Computed values

| compound | case | method | remark | molecular adsorption energy (negative if bound) [eV] |
|---|---|---|---|---|
| bare (100) face of TiN | dicobalt hexacarbonyl tert-butylacetylene adsorbed, supercell area of 1.16 nm² | rev-vdW-DF2//r2SCAN+rVV10 | not checked against measurements; the adsorbed molecule has a nearly broken bond | -2.14 |
| amorphous SiO2 film surface with an areal OH density of 4.1/nm² | HfCl4 adsorbed on a full inhibitor layer of (tert-butyl)(dimethylamino)dimethylsilane (bound by SiMe2(tBu)(NMe2) + H* → SiC6H15* + C2H7N; 2.1 per nm²), supercell area of 1.45 nm² | optB88-vdW//r2SCAN+rVV10 | not checked against measurements; one patch of a glass that a learned potential made; the slab has a lower form | -0.86 |